First-principles data

With r²SCAN ΔSCF on r²SCAN+rVV10 geometries, we obtain for an O atom (in C4H10O3P; bonded to P, and to Hf of the surface; one of 2 alike) of reacted BuPO3H2 (split into C4H10O3P (on Hf) and H (on O)) on hydroxyl-covered monoclinic HfO₂(1̄11) with OH densities of 2.3 nm⁻² (terminal) and 2.3 nm⁻² (bridging) (surface coverage 0.76 nm⁻²) (remark: its lab check passed, but had no case like this; other products may be lower) an E_B(O 1s) (adsorbate-free surface E_vac = 0, calibrated to one experimental line) of 536.34 eV, an O 1s core-level shift with respect to the substrate line of 1.13 eV, an initial-state contribution to the O 1s core-level shift relative to the substrate peak of 0.12 eV and an O 1s final-state shift vs. the substrate line of 1.01 eV.

Calculations on an O atom (bonded to C and Ti, and to Si of the surface) of intact adsorbed Ti(OMe)4 on amorphous SiO₂ with a surface OH density of 4.1 nm⁻² (surface coverage 0.69 nm⁻²) with PBEsol ΔSCF on r²SCAN+rVV10 geometries (remark: its lab check passed, but had no case like this; one small patch, and a learned potential made the glass; the surface is metastable, as it has a lower form) yield an E_B(O 1s) (adsorbate-free surface E_vac = 0, calibrated to one experimental line) of 538.50 eV and an O 1s core-level shift with respect to the substrate line of 0.33 eV.

With r²SCAN ΔSCF on r²SCAN+rVV10 geometries, we obtain for a surface O atom (bonded to 3 Al, and to W of the adsorbate; level with the adsorbate-free surface's top heavy atom; one of 2 alike) beside reacted WF6 (split into F4W (on Al and O) and 2 × F (on Al)) on pristine α-Al₂O₃(0001) (surface coverage 0.73 nm⁻²) (remark: its lab check passed, but had no case like this; other products may be lower) an E_B(O 1s) (adsorbate-free surface E_vac = 0, calibrated to one experimental line) of 536.53 eV, an O 1s core-level shift with respect to the substrate line of 1.19 eV, an initial-state contribution to the O 1s core-level shift relative to the substrate peak of 1.49 eV and an O 1s final-state shift vs. the substrate line of -0.30 eV.